{"compound": "tetragonal VMo8", "space_group": "I4/mmm", "system": "(001) biaxial strain, ε = +1.6%", "method": "BEEF-vdW", "calculated band gap Eg [eV]": 0.00}
{"compound": "chalcopyrite CdGeAs2", "system": "(100) biaxial strain, ε = -2.4%", "method": "HSE", "calculated min. direct gap [eV]": 0.550, "lab value": "unstrained CdGeAs2 (I-42d): band gap = 0.53 eV (0 K)"}